## bare Si(001)-2×1 surface, reaction SiHCl3(g) → SiCl3* + H* (dissociative adsorption; SiCl3 goes to the Ge atom and H to the Si atom) at neighbouring atoms of two dimers in one row (bare Si and bare Ge), A = 2.36 nm² per surface cell
RPBE//r2SCAN+rVV10 results
remark: not checked against measurements
binding energy before reaction (negative if bound): 0.21 eV

## substitutional N at the O site in a-InGaZnO with In:Ga:Zn = 2:1:1, O site with initial bond lengths O–Ga 1.86 and 1.88 Å, O–Zn 2.10 Å, O–In 2.14 Å, Fermi level at the CBM, chemical potentials from ½N₂ and ½O₂
r²SCAN results
remark: a learned potential made the glass; not checked against measurements, and a related check on crystals missed; a single hole may be bound too weakly; one site in one model
E_form, charge state 0: 4.84 eV

## isolated neutral Cr–Sr atom pair, spin-polarized (unrestricted), lowest state found
scalar-relativistic r2SCAN results
number of excess majority-spin electrons at a distance of 0.6 Å: 0.00
number of excess majority-spin electrons at a distance of 0.7 Å: 0.00
number of excess majority-spin electrons at a distance of 0.8 Å: 0.00
number of excess majority-spin electrons at a distance of 0.9 Å: 0.00
number of excess majority-spin electrons at a distance of 1 Å: 2
number of excess majority-spin electrons at a distance of 1.1 Å: 2

## ZrO₂:Gd (Pca2₁, 6.25% cation-site substitution, 1.56% of O sites vacant for charge balance), (001) epitaxial film, biaxial strain of 0%, alloy modelled by one Zr₃₀Gd₂O₆₃ SQS, spatially uniform switching via a tetragonal structure
GGA-PBEsol results
remark: not checked against measurements
switching barrier Eb: 28.3 meV per formula unit
energy offset of the reversed-polarization state from the starting state, without dopant migration: 14.9 meV per formula unit
switched charge density along c divided by two (Ps): 48.6 μC/cm2

## Ti at the coincidence interface of Ru(0001) with Ti(0001), substituting on the most compressed Ru site, one solute atom per 1.01 nm², matched at 16:13 surface cells, rotated by 13.9°, Ti strained by 2.2% and 2.2%
r²SCAN results
remark: not checked against measurements; an idealized interface, with no sites tried inside the Ti
segregation energy relative to a substitutional site in bulk Ru (negative = favorable segregation): -0.09 eV

## MoCl₅ adsorbed on the clean, buckled-dimer Si(100)-p(2×2) surface, undissociated, 0.85 molecules/nm²
rev-vdW-DF2//r2SCAN+rVV10 results
remark: the same calculation in r2SCAN+rVV10 missed its lab check; at best metastable, as a reacted form is lower in r2SCAN+rVV10
adsorption energy E_ads (negative = exothermic): -3.51 eV

## gas-phase reaction dmbd → CH3C(CH2)C(CH2)CH2 + H, dmbd: 2,3-dimethylbutadiene
optB88-vdW//PBE0-D3(BJ) results
remark: not checked against measurements
ΔH_rxn at 298 K: 368.8 kJ/mol

## an O vacancy with added H near the interface of amorphous Al2O3 on bixbyite In2O3(001), 7.3 Å into the bixbyite In2O3 from interface 1
HSE results
remark: one site in one model; the passivant doesn't stay bonded at the defect; its depth differs with its charge; not checked against measurements
ΔE_rxn of passivation at EF = (Ec + Ev)/2 of bixbyite In₂O₃ (reference: H₂ molecules, negative = exothermic): -1.47 eV

## reaction Ti(CH3)Cp2* → TiCp2* + CH3* on Al-terminated Al3Ti(110)
r2SCAN+rVV10//rev-vdW-DF2 results
remark: this method puts whole depositions too far uphill; a bond is so stretched that an adsorbate may be little more than its pieces
reaction energy for separately adsorbed reactants and products: 0.21 eV

## vitreous Al₂SiO₅, reaction Si-O + HF → Si-F + H-O of one molecule with one Si-O bond, minimum encountered when sampling such bonds
PBE0-D3(BJ) on r2SCAN+rVV10 geometries results
remark: the same calculation in r2SCAN+rVV10 missed its lab check on reaction energies; a learned potential made the glass; the search is unsure in glasses with a metal
energy of the product minus that of the free molecule plus the empty glass: -1.00 eV

## the gas-phase dissociative ionization e⁻ + GaH3(NH3) → GaH2(NH3)⁺ + H + 2 e⁻
PBE0-D3(BJ)//ωB97X-D3(BJ) results
remark: not checked against measurements
thermochemical reaction threshold ΔE(0 K): 9.02 eV

## incoming B atom adsorbed on Rh(111) with 13.9 F per nm² already on the surface, in-plane cell area 1.01 nm²
RPBE//rev-vdW-DF2 results
remark: the same calculation in rev-vdW-DF2 missed its lab check on clean surfaces
formation energy relative to BH₃(g) and H₂(g): 0.87 eV
ΔE_ads relative to the clean surface (positive = weaker adsorption): 1.83 eV

## AlCpI adsorbed on Al/Co-terminated CoAl(110)
RPBE//rev-vdW-DF2 results
remark: the same calculation in rev-vdW-DF2 missed its lab check
formation energy (reference phases: Al(s), CH₄(g), HI(g), H₂(g)): 4.06 eV

## Sn_Zn + H near the interface of amorphous Al₂O₃ on amorphous InGaZn₄O₇, at a depth of 0.3 Å in amorphous InGaZn₄O₇ from interface 1
HSE results
remark: one site in one model
net spin magnetic moment in charge state +2: 1 Bohr magnetons
largest atomic Hirshfeld spin population, on Sn, charge state +2: 0.40 Bohr magnetons

## gaseous SiHCl2SiHCl2
ωB97X-D3(BJ) results
total dipole moment: 0.00 D

## dipolar dissociation (DD) channel e⁻ + Zn(SH)₂ → [SH]⁻ + [Zn(SH)]⁺ + e⁻ (gas phase)
B2GP-PLYP-D3(BJ)//ωB97X-D3(BJ) results
remark: not checked against measurements
thermochemical reaction threshold ΔE(0 K): 9.47 eV

## C (carbon) (space group P6₃/mmc), graphite-type structure, uniaxial tension along [0001], all other stress components relaxed
rev-vdW-DF2 results
remark: not checked against measurements
critical engineering strain εc at peak tensile stress: 15 %

## amorphous InGaZnO₄ cooled from the melt at 3 K/ps, O atom (bonded to 2 In and 1 Ga; to 1 In, 1 Ga and 1 Zn without the defect; 3.72 Å from the defect) at an O vacancy (charge 0; the missing O was bonded to 2 In and 1 Zn; nearest metals In at 1.8 Å, In at 1.9 Å, Zn at 2.0 Å, Ga at 3.0 Å and Zn at 3.4 Å)
r²SCAN results
remark: such values missed their lab check; a learned potential made the glass
¹⁷O quadrupolar coupling constant C_Q: 5.16 MHz
asymmetry ηQ of the quadrupole coupling tensor: 0.41

## one Fe atom on free-standing monolayer 1H-WSe2 with one W vacancy, where it lands from above
r2SCAN+rVV10 results
remark: this method missed its lab check
height above the mid-plane of the sheet: 0.00 angstrom

## gas-phase reaction Hf(GeH₃)Cl₃⁻ → HfCl₃ + GeH₃⁻
ωB97M-V//ωB97X-D3(BJ) results
remark: not checked against measurements
dissociation energy D_0: 2.41 eV

## amorphous SiO₂ with 4.1×10¹⁴ OH/cm², reaction iPrOH → OiPr* + H* (by O-H scission, opening one of the surface's Si-O bonds; iPrOH = isopropanol), A = 1.45 nm² per cell
r2SCAN+rVV10 results
remark: not checked against measurements; one patch of a glass that a learned potential made; the slab has a lower form
reaction energy from the separated reactants to the adsorbed products: -0.89 eV

## gaseous ZrBr4, name: zirconium tetrabromide
CCSD(T)//ωB97X-D3(BJ) results
vertical ionization potential: 10.84 eV

## Rh₂Si (space group Pnma), Fuchs–Sondheimer p = 0, no grain-boundary scattering, averaged over orientations
r2SCAN + a Boltzmann size-effect model results
remark: not checked against measurements; its bulk resistivity comes from a calculation that missed its lab check
ρ_film (5 nm, 295 K): 70.3 μΩ-cm
ρ_film (10 nm, 295 K): 62.5 μΩ-cm
ρ_film (20 nm, 295 K): 58.7 μΩ-cm
ρ_film (50 nm, 295 K): 56.6 μΩ-cm

## La-doped tetragonal (P42/nmc) Hf₀.₅Zr₀.₅O₂ with La on 12.5% of cation sites and compensating vacancies on 3.12% of O sites, epitaxially strained to the (111) plane of the polar phase at +2% biaxial strain, in its own lowest-energy orientation, single Hf₁₄Zr₁₄La₄O₆₂ SQS
GGA-PBEsol results
remark: the same calculation in r2SCAN+rVV10 missed its lab check; the tetragonal cell is distorted, and is tetragonal only on average
one third of the trace of the static dielectric tensor at fixed strain: 36.3
static κ normal to the film at fixed strain, fourfold axis about 55° off the film normal: 29.5
lowest eigenvalue of the clamped static dielectric tensor: 28.3
middle principal static relative permittivity at fixed strain: 35.3
greatest principal value of the static relative permittivity tensor at zero strain change: 45.4

## CO₂ adsorbed on hydroxylated monoclinic ZrO₂(1̄11) with 4.5 × 10¹⁴ bridging OH per cm², undissociated, 0.75 molecules/nm²
r2SCAN+rVV10 results
remark: not checked against measurements; a bond of the surface opens
adsorption energy E_ads (negative = exothermic): -1.16 eV

## Ni(C₇H₅N₂)(H₂O)₅⁺ (aq), octahedral, triplet, ligand bound by 1 ring N; ligand, in any protonation state: benzimidazole
ωB97M-V/SMD//B3LYP-D4 with no outer waters results
ε_HOMO: -8.168 eV
energy of the lowest unoccupied molecular orbital (which may be diffuse): 0.496 eV
solvation energy ΔE_solv in implicit solvent: -398.5 kJ/mol
dipole moment μ about the centre of mass: 19.76 D

## TiO₂ (rutile), (110) film at -0.5% biaxial strain, space group Imma, the ideal rutile cell's axes a ≤ b
PBEsol on r2SCAN+rVV10 geometries results
remark: this method missed its lab check; its symmetry isn't settled
optical dielectric constant ε_opt (E ∥ a): 7.37
ε^∞_bb: 7.37
electronic (ion-clamped) permittivity along c: 8.80

## monoclinic hafnium oxide (space group P2₁/c), Mo incorporated on the Hf sublattice, charge 0, spin 1, about C1 symmetry, nucleus: Hf with 7 O at 2.04 to 2.24 Å, 3.41 Å from the atom with the most spin
PBEsol on HSE06 geometries results
remark: hardly checked against measurements for such a metal; the isotropic part lacks core polarization
isotropic hyperfine coupling constant of ¹⁷⁷Hf: 6.35 MHz
axial hyperfine constant b of hafnium-177 with A∥ = a + 2b: 0.29 MHz

## cubic Laves phase LaAl₂ (space group Fd3̄m), Fuchs–Sondheimer p = 0, no grain-boundary scattering, averaged over orientations
r2SCAN+SOC + a Boltzmann size-effect model results
remark: not checked against measurements; its bulk resistivity comes from a calculation that missed its lab check
ρ(295 K) of a square wire, w = h = 5 nm: 85.5 μΩ-cm
ρ(295 K) of a square wire, w = h = 10 nm: 68.4 μΩ-cm
ρ(295 K) of a square wire, w = h = 20 nm: 60.0 μΩ-cm
ρ(295 K) of a square wire, w = h = 50 nm: 55.2 μΩ-cm

## Dy-substituted AlN in the zinc blende structure, with a Dy cation site fraction of 8.33%, zero external stress, random alloy modelled by one Al₄₄Dy₄N₄₈ SQS
LDA results
remark: not checked against measurements
E − Ewz: 54.9 meV per formula unit

## bare Cu(111), bis(ethylcyclopentadienyl)ruthenium adsorbed on a full inhibitor layer of pivalic acid (bound by tBuCOOH → C5H9O2* + ½ H2; 3.4 per nm²), 1.48 nm² cell
r2SCAN+rVV10 results
remark: not checked against measurements
energy of molecular adsorption, with negative values meaning bound: -0.55 eV

## gas-phase reaction ZrCp(NEt2)3 → ZrCp(NEt2)2 + NEt2
r2SCAN-D4//PBE0-D3(BJ) results
remark: not checked against measurements
bond dissociation enthalpy at 298 K: 312.4 kJ/mol